We ran HSE on rubidium nickel iodide (RbNiI<sub>3</sub>) (No. 194) and found that its calculated minimum direct band gap is 2.53 eV and its calculated band gap including spin-orbit coupling is 2.42 eV.
When TiRuRhGa intermetallic (No. 216) is calculated with HSE, the calculated minimum direct band gap is 0.11 eV, the calculated band gap including spin-orbit coupling is 0.10 eV and the calculated min. direct gap (incl. SOC) is 0.10 eV.
When V<sub>2</sub>Rh<sub>3</sub>Ir<sub>3</sub> intermetallic (No. 47) is calculated with r²SCAN, the absorptive part of the interband relative permittivity at 0.5 eV is 41, the absorptive part of the interband relative permittivity at 0.75 eV is 61, the absorptive part of the interband relative permittivity at 1 eV is 76, the absorptive part of the interband relative permittivity at 1.25 eV is 71, the absorptive part of the interband relative permittivity at 1.5 eV is 67 and the absorptive part of the interband relative permittivity at 2 eV is 59.
When Rb<sub>2</sub>TiSi<sub>6</sub>O<sub>15</sub> (No. 9) is calculated with r²SCAN, the ΔE<sub>f</sub> is -2.99 eV per atom.
We ran r²SCAN+rVV10 on dysprosium scandium antimonide (DyScSb) (No. 129) and found that its size of the spin moment μ<sub>S</sub> per scandium atom with spin-orbit interaction, neglecting 4f moments is 0.29 Bohr magnetons and its total spin moment without the 4f contribution (with SOC) is 0.38 μB per formula unit.
We ran r²SCAN+rVV10 on rubidium protactinium iodide (Rb<sub>2</sub>PaI<sub>6</sub>) (No. 225) and found that its cell volume per atom is 45.5 Å3/atom.
When rubidium cerium zirconium sulfide (Rb<sub>3</sub>Ce<sub>3</sub>ZrS<sub>8</sub>) (No. 166) is calculated with r²SCAN+rVV10, the m<sub>n</sub>* parallel to the (001) plane is 0.76 m0 and the electron effective mass along [001] is 1.7 m0.
When barium platinum sulfide (BaPt<sub>2</sub>S<sub>3</sub>) (No. 92) is calculated with r²SCAN, the 5p-projected electron count per Ba site in the occupied bands is 6.0, the occupied Ba 5p band center relative to the valence band maximum is -13.18 eV, the 5d-projected electron count per Pt site in the occupied bands is 8.7, the occupied Pt 5d band center relative to the valence band maximum is -3.02 eV, the 3p-projected electron count per S site in the occupied bands is 4.7 and the occupied S 3p band center relative to the valence band maximum is -3.59 eV.
When Fr2PbO3 (Cmcm) is calculated with r²SCAN, the 6s-projected electron count per Pb site in the occupied bands is 1.0, the occupied Pb 6s band center relative to the valence band maximum is -6.17 eV, the 6p-projected electron count per Pb site in the occupied bands is 1.0, the occupied Pb 6p band center relative to the valence band maximum is -2.27 eV, the 2p-projected electron count per O site in the occupied bands is 5.0 and the occupied O 2p band center relative to the valence band maximum is -0.98 eV.
We ran r²SCAN on Ag<sub>7</sub>ZnAl<sub>4</sub> intermetallic (No. 12) and found that its volumetric mass density is 7.93 g/cm^3.
When USeCl (No. 2) is calculated with HSE, the calculated VBM–CBM gap is 1.65 eV.
When thallium selenide (Tl<sub>2</sub>Se<sub>3</sub>) (No. 15) is calculated with r²SCAN+rVV10, the m<sub>e</sub>* at 20° from [101] is 0.14 m0, the m<sub>e</sub>* at 11° from [10−1] is 0.24 m0 and the electron m* (∥ b) is 0.46 m0.
When Mn2CrGe (Fm-3m) is calculated with r²SCAN, the shortest Mn–Cr bond length is 2.67 Å and the shortest Mn–Ge bond length is 2.67 Å.
We ran r²SCAN on ScCr2Pd9 (P4/mmm) and found that its electronic density of states at the Fermi level N(E<sub>F</sub>) is 0.94 per eV per atom.
We ran r²SCAN on MgSn intermetallic (No. 38) and found that its real dielectric function ε<sub>1</sub>(633 nm) is -27 and its imaginary relative permittivity (2nk) at 633 nm is 17.
When gadolinium chromium sulfide (GdCrS<sub>3</sub>) (No. 62) is calculated with r²SCAN, the m<sub>h</sub>* along b is 0.35 m0, the hole effective mass along a is 0.50 m0 and the m<sub>h</sub>* (∥ c) is 2.7 m0.